Task: estimate the LAK on r²SCAN geometries result for an In atom (bonded to 5 O; 3.42 Å from the defect) at interstitial H (charge +1; as a hydroxyl; nearest metals Ga at 2.4 Å, In at 2.6 Å, In at 2.9 Å, In at 3.1 Å and In at 3.3 Å) in amorphous In-Ga-Zn oxide (In:Ga:Zn = 10:1:1) (remark: such values missed their lab check, which had only other elements; a learned potential made the glass; includes a lasting rearrangement of the glass).
Answer: quadrupole coupling constant C_Q of ¹¹⁵In 292 MHz